First-principles data

H₃Si–NH₂ bond insertion by AlCl
functional: HSE06 (PySCF)
well depth of the reactant complex: 29.43 kJ mol⁻¹
insertion barrier height: 51.55 kJ mol⁻¹
net energy change from reactants to products: -122.51 kJ mol⁻¹

insertion of SiHF into the H₃Si–Cl bond
functional: ωB97M-V (PySCF, basis: jun-cc-pV(Q+d)Z)
well depth of the reactant complex: 22.24 kJ mol⁻¹
insertion barrier height: 14.09 kJ mol⁻¹
net energy change from reactants to products: -186.40 kJ mol⁻¹

the insertion of CFI into H3Si-OH
functional: OrbMol (a learned potential, on PBE0 structures)
well depth of the reactant complex: 10.51 kJ mol⁻¹
insertion barrier height: 13.52 kJ mol⁻¹

H₃Sn–NH₂ bond insertion by Ga(SiH₃)
functional: CCSD(T) (Psi4, jul-cc-pV(D+d)Z)
well depth of the reactant complex: 55.95 kJ mol⁻¹
insertion barrier height: -5.44 kJ mol⁻¹
net energy change from reactants to products: -169.30 kJ mol⁻¹

insertion of SiH(OH) into the H₃Si–F bond
functional: r2SCAN (PySCF, basis: jul-cc-pV(Q+d)Z)
well depth of the reactant complex: 12.54 kJ mol⁻¹
insertion barrier height: 4.82 kJ mol⁻¹
net energy change from reactants to products: -212.54 kJ mol⁻¹

insertion of Al(OH) into the FH₂Si–F bond
functional: CCSD(T) at the basis limit
well depth of the reactant complex: 10.28 kJ mol⁻¹
insertion barrier height: 74.93 kJ mol⁻¹
net energy change from reactants to products: -87.96 kJ mol⁻¹

H₃Si–NH₂ bond insertion by Al(CH₃)
functional: OrbMol (a learned potential, on PBE0 structures)
well depth of the reactant complex: 25.61 kJ mol⁻¹
insertion barrier height: 42.53 kJ mol⁻¹
net energy change from reactants to products: -155.99 kJ mol⁻¹

H₃Si–SbH₂ bond insertion by SiHF
functional: OrbMol (a learned potential, on PBE0 structures)
well depth of the reactant complex: 27.79 kJ mol⁻¹
insertion barrier height: 18.43 kJ mol⁻¹
net energy change from reactants to products: -173.42 kJ mol⁻¹

H₃Sn–OH bond insertion by SnClI
functional: OrbMol (a learned potential, on PBE0 structures)
well depth of the reactant complex: 105.96 kJ mol⁻¹
insertion barrier height: 38.45 kJ mol⁻¹
net energy change from reactants to products: 17.34 kJ mol⁻¹

insertion of AlF into the H₃Si–Cl bond
functional: OrbMol (a learned potential, on PBE0 structures)
well depth of the reactant complex: 13.61 kJ mol⁻¹
insertion barrier height: 83.32 kJ mol⁻¹
net energy change from reactants to products: -113.01 kJ mol⁻¹

insertion of SiHI into the H₃Si–F bond
functional: OrbMol (a learned potential, on PBE0 structures)
well depth of the reactant complex: 23.51 kJ mol⁻¹
insertion barrier height: 28.47 kJ mol⁻¹

the insertion of SiI2 into H3Ge-NH2
functional: CCSD(T) at the basis limit
well depth of the reactant complex: 108.00 kJ mol⁻¹
insertion barrier height: -23.36 kJ mol⁻¹
net energy change from reactants to products: -218.60 kJ mol⁻¹

H₃Si–NHSiH₃ bond insertion by AlCl
functional: OrbMol (a learned potential, on PBE0 structures)
well depth of the reactant complex: 24.76 kJ mol⁻¹
insertion barrier height: 82.27 kJ mol⁻¹
net energy change from reactants to products: -107.45 kJ mol⁻¹

H₃Si–OH bond insertion by GaH
functional: CCSD(T) at the basis limit
well depth of the reactant complex: 20.10 kJ mol⁻¹
insertion barrier height: 64.95 kJ mol⁻¹
net energy change from reactants to products: -56.93 kJ mol⁻¹

H₃Si–NHSiH₃ bond insertion by AlH
functional: CCSD(T) at the basis limit
well depth of the reactant complex: 41.79 kJ mol⁻¹
insertion barrier height: 38.13 kJ mol⁻¹
net energy change from reactants to products: -168.43 kJ mol⁻¹

H₃Si–NH₂ bond insertion by SiHCl
functional: CCSD(T) at the basis limit
well depth of the reactant complex: 86.44 kJ mol⁻¹
insertion barrier height: -20.66 kJ mol⁻¹
net energy change from reactants to products: -201.64 kJ mol⁻¹